Computed values

formula	symmetry	case	method	remark	result
aqueous equilibrium [In(H2O)6]³⁺ + CN⁻ ⇌ [In(CN)(H2O)6]²⁺	-	ligand, in any protonation state: cyanide	PBE0-D3(BJ)/SMD//B3LYP-D4 with no outer waters	the same calculation in ωB97M-V/SMD missed its lab check; the method's mean absolute error on like measurements is 8.8 log units	decadic logarithm of the complexation constant at 25 °C 13.0
amorphous SiO2	-	reaction Si-O + H2O → Si-OH + H-O of one molecule with one Si-O bond, at one 1.62 Å bond picked as typical, with the attacked Si bonded to 4 O, and the leaving O to 2 Si at an angle of 128° to the bond	r2SCAN on r2SCAN+rVV10 geometries	barely checked against measurements; a learned potential made the glass; probably about 0.2 eV too low, to judge by coupled cluster on molecules	E_TS (vs. free gas + empty glass) 1.34 eV; activation barrier ΔE‡ referenced to the molecule's most stable precursor state at the bond 1.53 eV
SiH(GeH3)2-GeH3 in an aqueous medium	-	reactant state, dash marks the bond to be attacked	ωB97M-V/SMD//B3LYP-D4	-	Wiberg bond index of the Si–Ge bond to the leaving group 0.99; IAO atomic charge at the Si centre 0.14 e; IAO partial charge of the leaving germanium atom 0.24 e; HOMO energy level (E_HOMO) -9.488 eV; lowest unoccupied molecular orbital (LUMO) energy (state may be diffuse) 1.269 eV
third transition state in the aqueous cleavage of the Si-O bond of Si(OSiH3)(OH)F-OSiH3 (a cluster model of SiO2) by acid hydrolysis with H3O⁺	-	3 further explicit waters, etchant at 1 mol/L, associative path; at this point: Si-O breaks	ωB97M-V/SMD//B3LYP-D4	-	Wiberg bond index of the Si–O bond to the leaving group 0.21; IAO atomic charge at the Si centre 1.96 e; IAO partial charge of the leaving oxygen atom -0.86 e
w-aluminum nitride	-	O-for-N substitution, 1E20 defects/cc, defect charge +1, free-carrier scattering off	HSE06 (partly with r2SCAN force constants) + T-matrix and Boltzmann transport	the same calculation in r2SCAN missed its lab check on dopants that give free carriers	average phonon-defect scattering rate at 2 THz due to the mass difference only 0.00062 ns⁻¹; average phonon-defect scattering rate at 3 THz due to the mass difference only 0.0031 ns⁻¹; average phonon-defect scattering rate at 4 THz due to the mass difference only 0.010 ns⁻¹; average phonon-defect scattering rate at 6 THz due to the mass difference only 0.059 ns⁻¹; average phonon-defect scattering rate at 8 THz due to the mass difference only 0.27 ns⁻¹; average phonon-defect scattering rate at 12 THz due to the mass difference only 0.16 ns⁻¹
perovskite CaTiO3	-	(111) film clamped to the lattice of SrRuO3, space group Pc, pseudocubic axes a ≤ b ≤ c	GGA-PBEsol	not checked against measurements; the cell is polar, so this may be a frozen ferroelectric's response	P_ionic from formal oxidation states 17.3 μC/cm2
bare Cu(111) surface	-	AlCl3 adsorbed, 0.88 nm² periodic slab model	r2SCAN+rVV10	-	minimum Al(molecule)–Cu(surface) distance 2.48 Å; minimum Cl(molecule)–Cu(surface) distance 2.54 Å; maximum relative elongation of the molecule's Al–Cl bonds on adsorption 6 %; q_Bader of the adsorbed molecule -0.02 e
monoclinic hafnium oxide	-	O monovacancy complexed with a C-for-O substitution, lowest-energy configuration for each charge state	DD-r2SCAN	not checked against measurements	lowest principal value of the force dipole tensor at defect charge q = -2, Fermi level at the top of the valence band (positive when it dilates the crystal) 2.2 eV; P_2 (principal elastic dipole components ordered P_1 ≤ P_2 ≤ P_3, positive = expansive), q = -2, E_F = E_VBM 7.3 eV; largest principal value of the elastic dipole tensor in charge state -2 with the Fermi level at the VBM (positive for lattice expansion) 16.0 eV
the gas-phase dissociative electron attachment e⁻ + WOCl4(SMe2) → WOCl3(SMe2) + Cl⁻	-	-	B2GP-PLYP-D3(BJ)//ωB97X-D3(BJ)	not checked against measurements	minimum energy thermochemically required for the reaction at 0 K -0.98 eV
Si-doped polar orthorhombic ZrO2 (Pca2₁) with Si on 6.25% of cation sites	-	polar-phase (001) in-plane lattice, ε_∥ = -2%, this phase in its lowest-energy epitaxial orientation, single quasirandom Zr30Si2O64 supercell	HSE06 on r2SCAN+rVV10 geometries	not checked against measurements	highest occupied energy level vs. that of the ferroelectric Pca2_1 film, aligned on the anions -0.07 eV; conduction-band-minimum shift from the polar Pca21 film's value, anion-aligned 0.06 eV
gas-phase dissociative electron attachment e⁻ + HfH(NMe2)2 → HfH(NMe2) + NMe2⁻	-	-	PBE0-D3(BJ)//ωB97X-D3(BJ)	not checked against measurements; the spin-orbit correction may lower a closed shell slightly too much	minimum energy thermochemically required for the reaction at 0 K 3.61 eV
aqueous cleavage of the Si-O bond of Si(CH=CH2)(OH)2-OSiH3 (a cluster model of a low-k film or a silane's monolayer) by water (helped by H3PO4)	-	associative pathway, 3 additional explicit waters, etchant concentration 1 mol/L	B3LYP-D4/C-PCM	this method missed its lab check	rise in G at 25 °C evaluated between the same two points as the ωB97M-V barrier 91.0 kJ/mol
Al3Hf	I4/mmm	jump of one host Al atom into a neighboring Al vacancy, 2.77 Å jump with fractional vector -0.5, -0.5, 0, from the 4d Al site to an equivalent one, D022 structure	r²SCAN	not checked against measurements	saddle-point energy relative to the initial state 0.79 eV
HfO2 (polar orthorhombic Pca2₁) doped with Sc on 6.25% of the cation sublattice and charge-balanced by vacancies on 1.56% of O sites	-	(111) film, biaxial strain ε = +2%, one quasi-random cation arrangement in a Hf30Sc2O63 cell	GGA-PBEsol	not checked against measurements	a lattice parameter 5.264 Å; cell parameter b 5.055 Å; lattice parameter c 5.090 Å
adsorbed layer of F atoms on N/Ti-terminated TiN(100)	-	periodic surface cell of 1.07 square nanometres	optB88-vdW//rev-vdW-DF2	not checked against measurements; the surface itself rearranges; at best metastable in rev-vdW-DF2; may be far too high, as forms that rebuild the surface were set aside	E_form per adsorbate (mean, 16.8 nm⁻², F2(g) reference) -3.44 eV
the aqueous cleavage of the Si-O bond of Si(OH)2F-OSi(OH)3 (a cluster model of SiO2) by H2SO4	-	3 further explicit waters, etchant at 1 mol/L, its parts already together, associative path	PBE0-D3(BJ)/SMD//B3LYP-D4	this method missed its lab check; in ωB97M-V/SMD it lies below a neighboring minimum, so is no barrier from that side	free energy of TS1 (Si–O formation with H transfer) relative to the isolated reactants at 25 °C 36.8 kJ/mol